compound, case, method, remark, result
the reaction Ni(tmeda)Cl2* + Al* → Ni(tmeda)Cl* + AlCl* on Al/Ni-terminated NiAl(110) precovered with 12.2 Al per nm², "1.64 nm² cell, tmeda: tetramethylethylenediamine", rev-vdW-DF2, the surface itself rearranges, Ni-Cl distance in the transition state (breaking bond) 2.32 Å; Cl-Al distance in the transition state (forming bond) 3.27 Å; magnitude of the transition state's imaginary frequency (rigid slab) 22 cm-1; zero-point correction to the forward barrier -0.01 eV
a-In-Ga-O (cation ratio In:Ga = 2:1), "O atom (bonded to 3 In; 2.85 Å from the defect) at an O vacancy (charge 0; the missing O was bonded to 2 In and 2 Ga; nearest metals In at 1.8 Å, Ga at 1.8 Å, In at 2.1 Å, Ga at 2.3 Å and Ga at 3.7 Å)", DFT-r2SCAN, not checked against measurements; a learned potential made the glass; with the core hole its sign may differ, initial-state O 1s binding-energy shift (relative to its element's mean in the defect-free film) -0.59 eV; initial-state O 1s binding-energy shift (relative to the same atom without the defect) 0.07 eV
amorphous-phase Zn2SiO4, "reaction Zn-O + H2 → Zn-H + H-O of one molecule with one Zn-O bond, one typical reaction site, bond length 1.87 Å, first shell of the attacked Zn: 4 O, of the leaving O: 1 Si and 2 Zn at 111° and 127° to the bond", PBE0-D3(BJ) on r2SCAN+rVV10 geometries, a learned potential made the glass; reducing the cations instead may be far more favourable, theoretical gap of the cell at Γ (at the transition state) 4.60 eV; theoretical gap of the cell at Γ (in the product) 4.53 eV
a-Ga-Zn-O (cation ratio Ga:Zn = 1:2), "O atom (bonded to 1 Ga and 2 Zn; 3.83 Å from the defect) at interstitial H (charge -1; as a hydroxyl; nearest metals Ga at 2.4 Å, Ga at 2.5 Å, Zn at 2.8 Å, Ga at 2.8 Å and Zn at 3.3 Å)", LAK on r2SCAN geometries, "such values missed their lab check; a learned potential made the glass; it may ionize in a larger cell; metals trap two of the electrons, and in HSE06 such forms are almost never as stable as charge +1; includes a lasting rearrangement of the glass", quadrupole coupling C_Q of ¹⁷O 5.02 MHz